Calculated properties

Task: estimate the PET-OMat-S (machine-learned potential) result for B3Al3N4P2 [Cm].
Answer: lowest optical phonon at the zone centre (negative if imaginary) -321.8 cm⁻¹